| crystal | symmetry | case | method | result |
|---|---|---|---|---|
| (101)-oriented PtCo<sub>4</sub> surface | No. 87 | terminated by Co over Co and Pt | r2SCAN | outward shift δz of outer Co atoms with respect to mid-slab -0.22 Å |
| MgGeSb2 | I-42d | (110) surface, ending in Sb over MgGe | r²SCAN+rVV10 | outward shift δz of outer Sb atoms with respect to mid-slab 0.41 Å |
| (110)-oriented Ta<sub>2</sub>Tl<sub>4</sub>S<sub>11</sub> surface | No. 2 | terminated by TlS<sub>3</sub> over Tl | r²SCAN+rVV10 | outward shift δz of outer Tl atoms with respect to mid-slab -0.17 Å; outward shift δz of outer S atoms with respect to mid-slab 0.02 Å |
| (010)-oriented In<sub>4</sub>Pd<sub>5</sub>Ba<sub>2</sub> surface | No. 69 | terminated by a half-occupied layer of Ba<sub>2</sub>Pd over 2 In | r2SCAN | outward shift δz of outer Ba atoms with respect to mid-slab -0.10 Å; outward shift δz of outer Pd atoms with respect to mid-slab -0.15 Å |